compound; symmetry; theory; result; observed
Ge1 Pd6 Pt1 Te2; No. 107; r2SCAN; "mass density 11.34 g/cm^3; E_hull (compound itself excluded from the hull) 129 meV/atom; energy of cohesion 4.11 eV/atom; DOS(EF) 0.42 per eV per atom"; -
Au6 N5 Ta12; No. 12; r2SCAN; "mass density 16.61 g/cm^3; E_hull (compound itself excluded from the hull) 41 meV/atom; energy of cohesion 6.75 eV/atom; DOS(EF) 0.43 per eV per atom"; -
Na1 Pt1 Rh1 Si1; No. 63; r2SCAN; "mass density 8.22 g/cm^3; E_hull (compound itself excluded from the hull) 47 meV/atom; energy of cohesion 4.84 eV/atom; DOS(EF) 0.18 per eV per atom"; -
O14 Pb1 Ru4 Tl3; No. 166; r2SCAN; "mass density 8.89 g/cm^3; energy of cohesion 4.45 eV/atom; DOS(EF) 0.346 per eV per atom"; -
CoFe4Se4; I4/m; r2SCAN; "mass density 6.50 g/cm^3; E_hull (compound itself excluded from the hull) 88 meV/atom; energy of cohesion 4.02 eV/atom; DOS(EF) 0.05 per eV per atom"; -
C3 Pt2 Ti4; No. 164; r2SCAN; "mass density 9.41 g/cm^3; E_hull (compound itself excluded from the hull) 71 meV/atom; energy of cohesion 6.78 eV/atom; DOS(EF) 0.32 per eV per atom"; -
Ag3 S4 V1; No. 31; r²SCAN+rVV10; "mass density 4.83 g/cm^3; E_hull (compound itself excluded from the hull) -5 meV/atom; energy of cohesion 3.81 eV/atom"; -
Ir3 La5 Y1; No. 8; r2SCAN; "mass density 7.86 g/cm^3; E_hull (compound itself excluded from the hull) 28 meV/atom; energy of cohesion 5.68 eV/atom; DOS(EF) 0.98 per eV per atom"; -
Ac3 B6 C3 Ni4 Rh2; No. 139; PBEsol; "mass density 9.07 g/cm^3; E_hull (compound itself excluded from the hull) 39 meV/atom; DOS(EF) 0.27 per eV per atom"; -
Ca1 N2 Ta1; No. 166; r²SCAN+rVV10; "mass density 8.67 g/cm^3; E_hull (compound itself excluded from the hull) -15 meV/atom; energy of cohesion 6.52 eV/atom; DOS(EF) 0.30 per eV per atom"; -
Co6 Ti1 W1; No. 225; r2SCAN; "mass density 10.70 g/cm^3; E_hull (compound itself excluded from the hull) 93 meV/atom; energy of cohesion 5.14 eV/atom; DOS(EF) 0.68 per eV per atom"; -
magnesium carbonate; No. 62; r²SCAN+rVV10; "mass density 2.97 g/cm^3; E_hull (compound itself excluded from the hull) 45 meV/atom; energy of cohesion 5.82 eV/atom"; "MgCO3 (R-3c): cohesive energy = 2707.7 kJ/mol (298.15 K, atomisation enthalpy at 298 K); MgCO3 (magnesite, R-3c): density = 3.04 g/cm³"